Calculated properties

B3LYP-D4/C-PCM gives the cleavage of the Si–O bond in the Sn silicate model cluster SiF₃-OSn(OH)₃ by aqueous HF (3 additional explicit H₂O, etchant at 1 mol L⁻¹, associative reaction path) (remark: this method missed its lab check; the metal has fewer neighbors than in many solids, so may react far more easily than its film; the metal may hold too few waters; forms with a further bridge, which can be much lower, were left out) a Gibbs energy change at 25 °C on going from the structure at the foot of the ωB97M-V barrier to the one at its top of 27.8 kJ mol⁻¹.
B3LYP-D4/C-PCM gives the aqueous cleavage of the Ge-O bond of GeF3-OGe(OH)3 (a cluster model of GeO2) by H2O2 (keeping its O-O bond) (3 further explicit waters, etchant at 1 mol/L, associative path) (remark: this method missed its lab check) a Gibbs energy change at 25 °C on going from the structure at the foot of the ωB97M-V barrier to the one at its top of 37.2 kJ mol⁻¹.
B3LYP-D4/C-PCM gives the aqueous In(OH)₂(H₂O)-PH₂ + HF reaction (In–P cleavage, InP cluster model) (6 added explicit waters, c(etchant) = 1 mol/L, via initial addition of the new group to the metal) (remark: this method missed its lab check; the metal has fewer neighbors than in many solids, so may react far more easily than its film; the metal may hold too few waters; ωB97M-V's barriers on metals are below measured ones) a Gibbs energy change at 25 °C on going from the structure at the foot of the ωB97M-V barrier to the one at its top of 84.6 kJ mol⁻¹.
B3LYP-D4/C-PCM gives the cleavage of the Si-N bond in Si(NHSiH₃)₂(NH₂)-NHSiH₃ (Si3N4 cluster model) by aqueous F⁻ in the presence of NH₄⁺ (1 M pre-complexed etchant, +3 explicit H2O, associative route) (remark: this method missed its lab check; probably overstates the barrier, as another protonated group would leave first; ωB97M-V's Si-N barriers are far below those from measured etch rates) a Gibbs energy change at 25 °C on going from the structure at the foot of the ωB97M-V barrier to the one at its top of 51.0 kJ mol⁻¹.
B3LYP-D4/C-PCM gives Ge–H hydrolysis of GeH₃-H (aqueous, NH₃-assisted) (direct mechanism with no adduct intermediate, 3 additional explicit waters, etchant concentration 1 mol/L) (remark: this method missed its lab check; ωB97M-V's barriers for Ge and SiGe are far above those from measured etch rates) a Gibbs energy change at 25 °C on going from the structure at the foot of the ωB97M-V barrier to the one at its top of 147.5 kJ mol⁻¹.
B3LYP-D4/C-PCM predicts that F⁻-induced Si–O bond scission of Si(OH)₂F-OH in water (3 additional explicit H₂O, etchant at 1 mol L⁻¹, associative reaction path) (remark: this method missed its lab check) has a Gibbs energy change at 25 °C on going from the structure at the foot of the ωB97M-V barrier to the one at its top of 74.6 kJ mol⁻¹.
B3LYP-D4/C-PCM gives Si–O bond scission in Si(OH)₂F-OSi(OH)₃, a molecular model of SiO₂, via acidic hydrolysis with H₃O⁺ in water (with 1 more explicit water and 1 M etchant, adduct-forming associative path) (remark: this method missed its lab check; with so few waters the barrier may be far off) a Gibbs energy change at 25 °C on going from the structure at the foot of the ωB97M-V barrier to the one at its top of 97.6 kJ mol⁻¹.
B3LYP-D4/C-PCM gives the aqueous cleavage of the Si-C bond of Si(OH)3-CH3 (a cluster model of a low-k organosilicate) by HF (2 further explicit waters, etchant at 1 mol/L, associative path) (remark: this method missed its lab check) a Gibbs energy change at 25 °C on going from the structure at the foot of the ωB97M-V barrier to the one at its top of 191.7 kJ mol⁻¹.
B3LYP-D4/C-PCM predicts that the aqueous Sn(OH)₃-OSn(OH)₃ + H₃PO₄ reaction (Sn–O cleavage, SnO₂ cluster model) (no extra explicit H2O, [etchant] = 1 M, pathway where the new group coordinates to the metal first) (remark: this method missed its lab check; the metal has fewer neighbors than in many solids, so may react far more easily than its film; the metal may hold too few waters; ωB97M-V's barriers on metals are below measured ones; forms with a further bridge, which can be much lower, were left out) has a Gibbs energy change at 25 °C on going from the structure at the foot of the ωB97M-V barrier to the one at its top of 43.3 kJ mol⁻¹.
B3LYP-D4/C-PCM gives the aqueous SiF₃-OSi(OH)₃ + OH⁻ reaction (Si–O cleavage, SiO₂ cluster model) (6 additional explicit H₂O, etchant at 1 mol L⁻¹, associative reaction path) (remark: this method missed its lab check) a Gibbs energy change at 25 °C on going from the structure at the foot of the ωB97M-V barrier to the one at its top of 61.5 kJ mol⁻¹.
B3LYP-D4/C-PCM gives the aqueous MoO₂(OH)-OMoO₂OH + H₂SO₄ reaction (Mo–O cleavage, MoO₃ cluster model) (3 extra explicit H2O, [preassociated etchant] = 1 M, via initial coordination of the entering group to the metal) (remark: this method missed its lab check; the metal has fewer neighbors than in many solids, so may react far more easily than its film; the metal may hold too few waters; ωB97M-V's barriers on metals are below measured ones; forms with a further bridge, which can be much lower, were left out) a Gibbs energy change at 25 °C on going from the structure at the foot of the ωB97M-V barrier to the one at its top of 41.6 kJ mol⁻¹.
B3LYP-D4/C-PCM predicts that the aqueous cleavage of the Si-H bond of Si(OH)3-H by acid hydrolysis with H3O⁺ (3 further explicit waters, etchant at 1 mol/L, associative path) (remark: this method missed its lab check; probably too high, as the hydronium must stay beside the bond) has a Gibbs energy change at 25 °C on going from the structure at the foot of the ωB97M-V barrier to the one at its top of 129.4 kJ mol⁻¹.